Computed values

electron-induced ion-pair dissociation of gaseous ZrF4(PH3) into PH3⁺ and ZrF4⁻ / ωB97M-V//ωB97X-D3(BJ) (remark: not checked against measurements) / thermochemical threshold energy at 0 K: 9.65 eV
Ga–N bond cleavage in Ga(OH)2(H2O)-NHGa(OH)2(H2O) (a cluster model of GaN) by HCl in aqueous solution, 3 further explicit waters, etchant at 1 mol/L, its parts already together, a path on which the metal first binds the new group / ωB97M-V/SMD//B3LYP-D4 (remark: this method missed its lab check; no saddle was found, so a constrained structure stands in for it; includes the metal's uptake of water; the metal may hold too few waters; forms with a further bridge, which can be much lower, were left out) / Gibbs energy of the first transition state relative to the separated reactants (Ga-Cl forms, 25 °C): -21.2 kJ/mol
Si(110), with one H on each top Si atom, after adsorbing 3.2 HF per nm², 1.25 nm² cell / r2SCAN+rVV10 (remark: a rebuilt layer, which a real surface needn't reach; from a provisional projection) / mean F-Si ICOHP (added F bonded to 1 Si): -8.48 eV / mean F-Si bond order ICOBI (added F bonded to 1 Si): 0.67
4H-SiC(0001) with bilayer-height steps and H termination away from the reaction site, reaction SiH2Cl2(g) → SiH2Cl* + Cl* (dissociative adsorption; SiH2Cl goes to the C atom and Cl to the Si atom) at an atom of a step's edge and a top atom bonded to it (bare C and bare Si), 2.62 nm² cell / r2SCAN+rVV10 / zero-point correction to the adsorption energy before reaction: 0.01 eV / zero-point correction to the reaction energy (from the separated reactants to the product): 0.08 eV
cluster of 6 W atoms on a MoS2 monolayer, unreacted with the surface / rev-vdW-DF2 (remark: the same calculation in r2SCAN+rVV10 missed its lab check; rests on an intact structure that is metastable against reacting with the surface) / energy of the heaped or upright form less the flat-lying form: -3.02 eV
Ru2Si in Pnma, 0.2 at.% excess Si / r2SCAN + transition-state theory with r2SCAN vibrations (remark: this method missed its lab check on diffusion in compounds; a lower path may exist) / Arrhenius activation energy at 300 °C of the net-transport (not tracer) diffusivity of whole formula units (along a): 2.88 eV / log10 of the net-transport (not tracer) diffusivity of whole formula units in cm²/s at 100 °C (along a): -41.4 / log10 of the net-transport (not tracer) diffusivity of whole formula units in cm²/s at 300 °C (along a): -27.8 / log10 of the net-transport (not tracer) diffusivity of whole formula units in cm²/s at 400 °C (along a): -24.0 / prefactor of the net-transport (not tracer) diffusivity of whole formula units (along a): 0.004 cm²/s / activation volume of the net-transport (not tracer) diffusivity of whole formula units (along a): 0.94 atomic volumes
gaseous SiCl3(OiPr)⁻, doublet, anion of: trichloro(isopropoxy)silane / ωB97X-D3(BJ) / zero-point energy: 2.814 eV
In-Ga-Zn oxide (amorphous, 1:1:2 metal atomic ratio), Ga atom (bonded to 3 O and 1 H; to 4 O without the defect; 1.76 Å from the defect) at an O vacancy holding one H (charge +1; as H on metal; the missing O was bonded to 2 Ga and 1 Zn; nearest metals Ga at 1.8 Å, Ga at 2.1 Å, Ga at 3.2 Å, Zn at 3.4 Å and Zn at 3.4 Å) / LAK on r2SCAN geometries (remark: such values missed their lab check; a learned potential made the glass; includes a lasting rearrangement of the glass) / quadrupole coupling C_Q of ⁷¹Ga: 24.7 MHz